Simulation summary

Q: What does r2SCAN+D4 give for Ag3BiS3 in P-1?
A: The decomposition energy ΔE_d (compound minus competing phases) is 4 meV per atom.

Q: What does r2SCAN+rVV10 give for La₂TeI₂ in P3̄m1?
A: The decomposition energy ΔE_d (compound minus competing phases) is -3 meV per atom and the N(E_F) is 0.54 per eV per atom.